{"compound": "melt-quenched amorphous InGaZnO₄ (quench rate 270 K/ps)", "system": "O atom (bonded to 2 In and 1 Zn; 3.43 Å from the defect) at interstitial H (charge -1; as a hydroxyl; nearest metals In at 2.6 Å, In at 2.7 Å, Ga at 2.8 Å, In at 2.8 Å and In at 3.0 Å)", "method": "r²SCAN", "remark": "not checked against measurements; a learned potential made the glass; metals trap two of the electrons, and in HSE06 such forms are almost never as stable as charge +1; includes a lasting rearrangement of the glass; without the cell's charged background, about 0.2 eV higher per unit of positive charge; with the core hole its sign may differ", "O 1s binding energy shift in the initial-state approximation, relative to the O mean in the pristine film [eV]": -0.64, "O 1s BE shift (initial state only, same atom, defective minus pristine) [eV]": 0.15}